First-principles data

DFT-r2SCAN predicts that the (011) surface of La2AgN [Cmcm] has a work function of 2.81 eV.